First-principles data

Formula; Space group; System; Theory; Energy of formation [eV per atom]
Se₄SnZr; -; free-standing 2D crystal; MACE-MPA-0 (machine-learned potential); -0.8
LaNi2Sn2; I4/mmm; -; PET-OMat-S (machine-learned potential); -0.5